Calculated properties

With MACE-MPA-0 (machine-learned potential), we obtain for a neutral Co-site vacancy in CeCo3B2 [#191] (36-atom supercell, elemental reference states) a formation energy of 2.4 eV.
Calculations on a (11-20) slab of Sn3Ge4C [#156] (6.1 Å thin film) with r2SCAN yield a mean distance to the closest neighbouring atom of 2.333 angstrom, a separation of the film's two opposite outermost atomic planes of 5.140 angstrom and a shortest interatomic contact of 1.444 angstrom.
Calculations on CaMnOS [#36] with PBEsol (remark: not the ground state) yield a calculated VBM–CBM gap of 0.7 eV.
With HSE06, we obtain for a neutral Pt-site vacancy (next to 1 P) in Y2Pt6P [#12] (36-site supercell) a DOS within ~0.4 eV of EF of 0.316 states/eV per atom.
With r2SCAN, we obtain for a Pb atom occupying an Ag lattice site in YAgAl4Ge2 [#166] (1 out of 4) a DOS within ~0.4 eV of EF of 0.295 states/eV per atom.
With PBEsol+D3(BJ), we obtain for a (10-10) slab of KBiTe2 [#166] (7.8 Å thin film) an electron work function of 4.2 eV.
Calculations on a neutral Te-on-Cr antisite in MnCr2TeO8 [#65] (24-site supercell) with PBEsol (remark: not the ground state) yield a DOS within ~0.4 eV of EF of 0.307 states/eV per atom, a spin polarization near the Fermi level of 45.92 %, a total spin moment per cell of 12.37 μ_B and a largest local magnetic moment (spin contribution) of 2.220 μ_B.
Calculations on Ti4PdS8 [I-4m2] with PBEsol yield a longitudinal sound speed in the polycrystalline material of 5.312 km s⁻¹, an isotropic aggregate VS of 2.397 km s⁻¹ and a ΘD (elastic) of 303.7 K.
With HSE06, we obtain for Ba2PN3 [#2] a calculated largest spacing between adjacent energy levels near the Fermi level of 2.933 eV and a calculated gap between the highest occupied and lowest unoccupied levels of 2.933 eV.
With r2SCAN, we obtain for a (110) slab of YRhSb [#216] (9.1 Å thin film) a mean distance to the closest neighbouring atom of 2.685 angstrom, a separation of the film's two opposite outermost atomic planes of 6.903 angstrom and a shortest interatomic contact of 2.681 angstrom.
Calculations on a (010) slab of LiFeAl2O6 [#12] (12.6 Å thin film) with r2SCAN (remark: not the ground state) yield a largest local magnetic moment (spin contribution) of 2.562 μ_B.
Calculations on a Ni atom occupying a vanadium lattice site in trirutile Ta2VO6 (1 out of 4) with r²SCAN+rVV10 (remark: not the ground state) yield a total spin moment per cell of 10.98 μ_B and a largest local magnetic moment (spin contribution) of 2.185 μ_B.